Computed values

MoO$_{2}$Br$_{2}$(ads) → MoOBr$_{2}$(ads) + O(ads) on Mo$_{3}$Si(110) (Si termination, Mo precoverage 17.7 nm⁻²), slab area 1.35 × 10⁻¹⁴ cm² per cell by rev-vdW-DF2 (remark: the barrier may be too high, as the path starts above the reactants' lowest state) → Mo–O distance in the transition state, breaking bond 2.48 Å, magnitude of the imaginary vibrational wavenumber at the saddle point, slab kept rigid 132 cm⁻¹, q$_{Bader}$(ads) at the TS -2.33 e, ZPE correction to E$_{a}$,fwd -0.01 eV
reaction MoO(acac)2* → Mo(acac)2* + O* on Mo(111), acac: acetylacetonate by rev-vdW-DF2 → Mo–O distance in the transition state, breaking bond 2.71 Å, magnitude of the imaginary vibrational wavenumber at the saddle point, slab kept rigid 167 cm⁻¹, q$_{Bader}$(ads) at the TS -3.11 e, ZPE correction to E$_{a}$,fwd -0.04 eV